DFT results

Q: What does GGA-PBEsol give for a (001)-oriented surface of CsReN2F2 [C2/c] (film thickness 6.1 Å)?
A: The VBM depth below vacuum is 5.40 eV.